First-principles data

compound & case & functional & remark & result \\
\hline
a-La$_2$O$_3$ & reaction La-O + HF → La-F + H-O of one molecule with one La-O bond, at one 2.39 Å bond picked for a low transition state and for a low product, with the attacked La bonded to 6 O, and the leaving O to 3 La at angles of 105° and 106° to the bond, in the product & r2SCAN+rVV10 & a learned potential made the glass; other bonds change too; the molecule falls apart with no barrier; the attacked bond doesn't fully break & r(La_attacked–O_leaving) 2.64 angstrom; d(La–F) between the attacked atom and the F from the molecule 2.59 angstrom; r(F_mol···H_transferred) 2.58 angstrom; leaving O–transferred H separation 0.99 angstrom \\
a-La$_2$Si$_2$O$_7$ & reaction La-O + H2O → La-OH + H-O of one molecule with one La-O bond, at one 2.64 Å bond picked as typical, with the attacked La bonded to 8 O, and the leaving O to 1 Si and 3 La at angles of 94°, 98° and 113° to the bond, with the molecule beside it, before it reacts & r2SCAN+rVV10 & a learned potential made the glass; other bonds change too & r(La_attacked–O_leaving) 2.59 angstrom; d(La–O) between the attacked atom and the O from the molecule 2.54 angstrom; r(O_mol···H_transferred) 1.00 angstrom; leaving O–transferred H separation 2.81 angstrom \\
a-LaAlO$_3$ & reaction La-O + H2O → La-OH + H-O of one molecule with one La-O bond, at one 2.5 Å bond picked as typical, with the attacked La bonded to 8 O, and the leaving O to 1 Al and 3 La at angles of 92°, 98° and 104° to the bond, in the product & r2SCAN+rVV10 & a learned potential made the glass; other bonds change too; the attacked bond doesn't fully break & r(La_attacked–O_leaving) 2.99 angstrom; d(La–O) between the attacked atom and the O from the molecule 2.41 angstrom; r(O_mol···H_transferred) 3.75 angstrom; leaving O–transferred H separation 0.99 angstrom \\